{"compound": "wurtzite AlN", "space_group": "P6_3mc", "system": "molybdenum substitutional on aluminum, net spin moment: 4 μB for charge -1, 5 μB for charge -2", "method": "HSE06 hybrid DFT", "remark": "such energies were too low in their lab check", "vertical photoionisation energy for electron release from charge state -2 [eV]": 1.41, "photon energy of vertical emission on hole capture at charge -2, if radiative [eV]": 4.18}
{"compound": "4H-SiC", "system": "defect pair of a phosphorus substitutional on carbon and a phosphorus substitutional on silicon, hk pair with h on the C sublattice and k on the Si sublattice, net magnetic moment 0 μB when the charge is +2 and 1 μB when it is +1", "method": "HSE06 hybrid DFT", "remark": "one charge is never the lowest (negative U); the pair isn't bound at some charges; such energies were too low in their lab check", "vertical photoionisation energy for electron release from charge state +1 [eV]": 1.38, "photon energy of vertical emission on hole capture at charge +1, if radiative [eV]": 1.76}
{"compound": "α-Al2O3", "space_group": "R-3c", "system": "defect pair of a magnesium substitutional on aluminum and the hydrogen interstitial, net spin moment: 0 μB for charge 0, 1 μB for charge -1, metastable defect configuration for charge 0", "method": "HISS", "remark": "one charge is never the lowest (negative U); such values missed their lab check", "vertical photoionisation energy for electron release from charge state -1 [eV]": 7.02, "photon energy of vertical emission on hole capture at charge -1, if radiative [eV]": 2.43}
{"compound": "cubic In2O3", "system": "defect pair of a carbon substitutional on oxygen and the hydrogen interstitial, net spin moment: 0 μB for charge +3, 1 μB for charge +2, metastable defect configuration for charge +3", "method": "HSE06 hybrid DFT", "remark": "it has rearranged away from the named sites; one charge is never the lowest (negative U); such energies were too low in their lab check", "vertical photoionisation energy for electron release from charge state +2 [eV]": 2.46}
{"compound": "monoclinic HfO2", "space_group": "P21/c", "system": "W on Hf's site next to a vacancy of O, on the O site with 3 Hf neighbours at a mean 2.08 Å, net spin 2 μB at charge -2 and 1 μB at charge -3", "method": "r2SCAN meta-GGA", "remark": "the spin is unsure; such energies were too low in their lab check", "vertical photoionisation energy for electron release from charge state -3 [eV]": 1.14}
{"compound": "HfZrO4", "space_group": "Pc", "system": "Cr on Hf's site, net spin 3 μB at charge -1 and 4 μB at charge -2", "method": "r2SCAN meta-GGA", "remark": "such energies were too low in their lab check", "vertical photoionisation energy for electron release from charge state -2 [eV]": 2.00}
{"compound": "hexagonal La2O3", "space_group": "P-3m1", "system": "Bi on La's site, net spin 0 μB at charge +2 and 1 μB at charge +1", "method": "r2SCAN meta-GGA", "remark": "one charge is never the lowest (negative U); the host also self-traps holes; such energies were too low in their lab check", "vertical photoionisation energy for hole release from charge state +2 [eV]": 2.46}
{"compound": "zinc-blende CdTe", "space_group": "F-43m", "system": "rhenium substitutional on cadmium, net spin moment: 0 μB for charge +1, 1 μB for charge 0, metastable defect configuration for charge 0", "method": "r2SCAN meta-GGA", "remark": "a lower electronic state was found; such energies were too low in their lab check", "vertical photoionisation energy for electron release from charge state 0 [eV]": 0.28, "photon energy of vertical emission on hole capture at charge 0, if radiative [eV]": 0.89}